Computed values

When CoCu intermetallic [P-6m2] is calculated with SevenNet-0 (machine-learned potential), the elastic tensor component C44 is 37.55 GPa. When a (100) slab of TaNiAl2 intermetallic [I-4m2] (3.8-Å-thick slab) is calculated with PW91, the electron work function is 4.05 eV. When Na3AgSb4Se7S [Cm] is calculated with r2SCAN+D3(BJ), the direction-averaged hole mass m_h (harmonic mean) is 0.537 m_e. We ran GGA-PBEsol on a (110) slab of zinc-blende cadmium selenide (4.4-Å-thick slab) and found that its calculated band gap E_g is 1.98 eV. Measurements on bulk CdSe (sphalerite, F-43m) find a band gap of 1.7 eV (300 K, direct). We ran GGA-PBEsol on the (001) surface of HfZr2N3 [Immm] (9.6 Å film) and found that its electron work function is 2.84 eV. When a (11-20) slab of ordered PbS0.5Se0.5 [R-3m] (8.5-Å-thick slab) is calculated with WC, the conduction band minimum below the vacuum level is 3.39 eV. When hafnium oxide [Pca21] is calculated with SCAN, the calculated band gap E_g is 4.86 eV. Experiment gives HfO2 (phase not stated) a band gap of 5.8 eV (approximate value). We ran GGA-PBE on a neutral Ta-on-vanadium antisite (Ta(V)) in tantalum niobium vanadium nitride (TaNbVN3) [P3m1] (24 atoms per supercell) and found that its N(E) within ~0.4 eV of E_F is 0.135 states/eV per atom.